Calculated properties

β-phase Si3N4(0001) with surface group densities of 6.0 nm⁻² (NH2) and 6.0 nm⁻² (NH), reaction Hf-N-H* + SiH2Cl2 → Hf-N-SiH2Cl* + HCl (next cycle's ligand exchange; following N-H* + HfCl4 → N-HfCl3* + HCl and then N-HfCl3* + NH3 → N-HfCl2(NH2)* + HCl and then N-HfCl2(NH2)* + NH3 → N-HfCl(NH2)2* + HCl and then N-HfCl(NH2)2* + NH3 → N-Hf(NH2)3* + HCl; the grafted Hf is bonded to one N and two NH2 of the surface), A = 1.50 nm² per surface cell by rev-vdW-DF2//r2SCAN+rVV10 (remark: r2SCAN+rVV10 missed its lab check on barriers; a barrierless path may exist; other bonds change too; the saddle covers only part of the step) → activation barrier from the adsorbed state 0.77 eV, transition-state energy relative to the separated reactants -0.88 eV, reverse activation energy from the adsorbed products 0.17 eV, ΔE‡_overall, largest rise from any state to a subsequent one, desorption step included 1.54 eV
amorphous SiO2 surface with OH groups at a density of 4.1 nm⁻², following the adsorption step Ru(PhEt)(Et-chd) + O-H* → O-Ru(PhEt)(Et-chd·H)*, reaction Ru(PhEt)(Et-chd·H)* + H2 → RuH(PhEt)* + Et-chd·H2, A = 1.45 nm² per cell by rev-vdW-DF2//r2SCAN+rVV10 (remark: not checked against measurements; a higher saddle may lie on the way; a lower path may exist; one patch of a glass that a learned potential made; the precursor's own reaction is doubtful; the slab has a lower form) → Ea from the adsorbed state 0.84 eV, transition-state energy relative to the separated reactants 0.76 eV
adsorbate-free Si(001)-2×1 with SB steps in the rebonded configuration, reaction SiH2Cl2(g) → SiHCl2* + H* (dissociative adsorption) at the two atoms of the upper terrace's last dimer (bare Si and bare Si), A = 4.73 nm² per surface cell by HSE06-D3(BJ)//r2SCAN+rVV10 (remark: r2SCAN+rVV10 missed its lab check on barriers; the steps were kept buckled, though a level form with spins is lower in some methods) → activation barrier from the adsorbed state 0.39 eV, transition-state energy relative to the separated reactants -0.32 eV, activation energy of the reverse reaction 2.04 eV, energetic span δE, max(Ej − Ei) with state j after state i 0.39 eV
otherwise H-terminated Si(001)-(2×1), reaction Ge2H6(g) → GeH3* + GeH3* (dissociative adsorption) at the two atoms of one dimer (bare Ge and bare Ge), A = 2.36 nm² per surface cell by rev-vdW-DF2//r2SCAN+rVV10 (remark: r2SCAN+rVV10 missed its lab check on barriers) → activation barrier from the adsorbed state 0.54 eV, transition-state energy relative to the separated reactants 0.07 eV, activation energy of the reverse reaction 2.03 eV, energetic span δE, max(Ej − Ei) with state j after state i 0.54 eV